According to PBEsol, a neutral O interstitial in B6P (R-3m) (28-atom cell, P-rich) (remark: doubtful: it includes the strain energy of another functional's geometry) has a formation enthalpy of -1.0 eV. According to r2SCAN, V_Ba⁰ in Ba2ScTaO6 (P4/mmm) (relative to the pure elements, supercell of 30 atoms) has a formation enthalpy of 9.1 eV. At the LDA level, a neutral Se vacancy in MnBi2Se2Te2 (R-3m) (28-atom cell, from the pure elements) (remark: doubtful: it includes the strain energy of another functional's geometry) shows a formation enthalpy of 2.5 eV. According to optB88-vdW, V_Te⁰ (next to 3 Sb) in a sheet of SbInSeTe2 (relative to the pure elements, supercell of 35 atoms) (remark: doubtful: it includes the strain energy of another functional's geometry) has a formation enthalpy of 1.2 eV. At the PBE level, V_Ge⁰ in GeSiN2O (Cm) (35-atom supercell, -1.5% in-plane biaxial strain, (001)-oriented in the ordered crystal's frame, pure-element reservoirs) shows a formation enthalpy of 9.3 eV. According to rev-vdW-DF2, O_i⁰ in PdSeS (Pca2_1) (relative to the pure elements, supercell of 24 atoms) has a formation enthalpy of 0.0 eV. At the MACE-MPA-0 (machine-learned potential) level, a neutral Sn vacancy (site 2 of 2) in HgZn2Sn3P6 (P-4m2) (24-atom cell, from the pure elements) shows a formation enthalpy of 4.1 eV. At the AM05 level, In_Ga⁰ (site 3 of 5) in Ga5InAs6 (P3m1) (relative to the pure elements, supercell of 36 atoms) (remark: doubtful: it includes the strain energy of another functional's geometry) shows a formation enthalpy of 0.3 eV.